Q: What does r2SCAN give for W on Hf's site near the interface of monoclinic HfO2(001) on amorphous SiO2 (1.1 Å into the monoclinic HfO2 from interface 2, at a site bonded to 7 O) (remark: one site in one model; a metastable level in HSE06; includes a wider rearrangement of the stack; the same calculation in HSE06 missed its lab check)?
A: The (0/-2) charge transition level above the VBM of monoclinic HfO2 is 4.39 eV.